Calculated properties

At the r²SCAN level, Y on Ti's site in Ti2N (space group P42/mnm) shows an Y magnetic moment of 0 μB, a defect relaxation volume of 10.4 Å^3 and a shortest yttrium-nitrogen distance of 2.21 angstrom.